DFT results

Li2PbSe2 (P-3m1)
functional: r2SCAN+D3(BJ)
remark: doubtful: it includes the strain energy of another functional's geometry
formation energy: -1.1 eV per atom

Cd5ZnSe3STe2 (Cm)
functional: HSE06 hybrid DFT
formation energy: -0.7 eV per atom

ZnAt₂ (I4̄2d)
functional: LAK
remark: doubtful: it includes the strain energy of another functional's geometry
formation energy: -0.8 eV per atom

InHg₂KSe₄ (I222)
functional: PET-MAD-S 1.6+D3(BJ) (machine-learned potential)
formation energy: -0.7 eV per atom

Ga₂SSe₂ (Cm)
functional: DFT (PBEsol)
formation energy: -0.6 eV per atom

Sc₂SiTe (R3m)
functional: DFT (PBEsol)
formation energy: -0.9 eV per atom

Zr₄Ge₂CN (P3̄m1)
functional: optB88-vdW
formation energy: -1.1 eV per atom

MnHg₅Se₂Te₄ (P3m1)
functional: DFT (PBEsol)
remark: not the ground state
formation energy: -0.1 eV per atom

VMnInBr₆ (P312)
functional: DFT (PBEsol)
formation energy: -0.9 eV per atom

TiZr₂N₃ (Immm)
functional: MACE-MPA-0 (machine-learned potential)
formation energy: -1.7 eV per atom

MoV₃ (P4/mmm)
functional: HSE06 hybrid DFT
formation energy: -0.1 eV per atom

niobium ditelluride (P6₃/mmc)
functional: optB88-vdW
formation energy: -0.5 eV per atom

MgGa2GeN4 (I-42m)
functional: r2SCAN+rVV10
formation energy: -0.7 eV per atom

SnCd₃SeTe₃ (P4/mmm)
functional: SCAN
remark: doubtful: it includes the strain energy of another functional's geometry
formation energy: -0.3 eV per atom

Pb₂NH (P3̄m1)
functional: r2SCAN+D3(BJ)
formation energy: 0.5 eV per atom

AgCsO₂ (Pmmm)
functional: HSE06 hybrid DFT
formation energy: -0.4 eV per atom